Simulation summary

Task: estimate the r2SCAN meta-GGA result for an O vacancy with added N near the interface of amorphous SiO2 on amorphous InGaZnO4 (model 2) (0.5 Å into the amorphous SiO2 from interface 2) (remark: one site in one model; not checked against measurements).
Answer: binding energy (positive if bound) relative to a free N atom (charge +1 before and after) 4.46 eV

Q: What does HSE06 hybrid DFT give for oxygen vacancy with incorporated nitrogen near the interface between amorphous Al₂O₃ and the amorphous InGaZn₄O₇ beneath it (0.4 Å into the amorphous Al2O3 from interface 2) (remark: one site in one model; a nearby site is lower; a lower state of another sort isn't counted; includes a wider rearrangement of the stack; an unsure charge correction; a lower structure may be missing; not checked against measurements)?
A: The binding energy (positive if bound) relative to a free N atom (Fermi level at the VBM of amorphous InGaZn4O7) is 0.55 eV, the binding energy (positive if bound) relative to a free N atom (Fermi level at mid-gap of amorphous InGaZn4O7) is 1.79 eV and the binding energy (positive if bound) relative to a free N atom (Fermi level at the CBM of amorphous InGaZn4O7) is 4.92 eV.

Q: What does HISS give for an O vacancy with added N near the interface of amorphous HfO2 on amorphous InGa3Zn2O8 (5.8 Å into the amorphous HfO2 from interface 1) (remark: one site in one model; a lower structure may be missing; includes a wider rearrangement of the stack; not checked against measurements)?
A: The binding energy (positive if bound) relative to a free N atom (charge +2 before and after) is 1.73 eV, the binding energy (positive if bound) relative to a free N atom (Fermi level at the VBM of amorphous InGa3Zn2O8) is 7.60 eV and the binding energy (positive if bound) relative to a free N atom (Fermi level at mid-gap of amorphous InGa3Zn2O8) is 3.79 eV.

Q: What does HSE06 hybrid DFT give for an O vacancy with added N near the interface of amorphous Al2O3 on amorphous InGa3Zn2O8 (0.4 Å into the amorphous Al2O3 from interface 2) (remark: one site in one model; includes a wider rearrangement of the stack; not checked against measurements)?
A: The binding energy (positive if bound) relative to a free N atom (charge +1 before and after) is 5.84 eV.

Q: What does HISS give for oxygen vacancy with incorporated nitrogen near the interface between amorphous Al₂O₃ and the amorphous InGaZnO₄ beneath it (5.1 Å into the amorphous Al2O3 from interface 2) (remark: one site in one model; includes a wider rearrangement of the stack; a lower structure may be missing; not checked against measurements)?
A: The binding energy (positive if bound) relative to a free N atom (charge +2 before and after) is 1.37 eV and the binding energy (positive if bound) relative to a free N atom (Fermi level at the CBM of amorphous InGaZnO4) is 3.35 eV.

Q: What does HISS give for oxygen vacancy with incorporated nitrogen near the interface between amorphous HfO₂ and the amorphous InGaZn₄O₇ beneath it (0.9 Å into the amorphous InGaZn4O7 from interface 2) (remark: one site in one model; includes a wider rearrangement of the stack; not checked against measurements)?
A: The binding energy (positive if bound) relative to a free N atom (charge +1 before and after) is 4.29 eV.

Task: estimate the HISS result for oxygen vacancy with incorporated nitrogen near the interface between amorphous HfO₂ and the amorphous In₂O₃ beneath it (0.0 Å into the amorphous HfO2 from interface 1) (remark: one site in one model; a lower structure may be missing; not checked against measurements).
Answer: binding energy (positive if bound) relative to a free N atom (Fermi level at the CBM of amorphous In2O3) 4.03 eV

Task: estimate the HISS result for an O vacancy with added N near the interface of amorphous HfO2 on amorphous In3GaZn2O8 (0.5 Å into the amorphous In3GaZn2O8 from interface 1) (remark: one site in one model; a lower structure may be missing; includes a wider rearrangement of the stack; not checked against measurements).
Answer: binding energy (positive if bound) relative to a free N atom (charge +2 before and after) 2.88 eV, binding energy (positive if bound) relative to a free N atom (Fermi level at the VBM of amorphous In3GaZn2O8) 6.68 eV and binding energy (positive if bound) relative to a free N atom (Fermi level at mid-gap of amorphous In3GaZn2O8) 3.49 eV